With r²SCAN, we obtain for InNi$_5$P (P4/mmm, no. 123) a density of 8.59 g/cm³, an energy above competing phases of -2 meV/atom, a cohesive energy of 4.48 eV/atom and a states at Fermi level of 0.20 per eV per atom. With isotropic Eliashberg theory in PBEsol, we obtain for BaAgIn2Bi (I4mm) a superconducting temperature by isotropic Eliashberg theory of 0.9 K.